Computed values

wurtzite beryllium monoxide [P6_3mc], H_i–F_O pair, q = -2, point group Cs by r2SCAN meta-GGA => mean distance from H to 2 Be neighbours (for the defect's H, 104-site cell, one k-point) 1.406 Å, bond length F-Be (the shortest at the defect, 104-site cell, one k-point) 1.461 Å, net spin moment 0 μB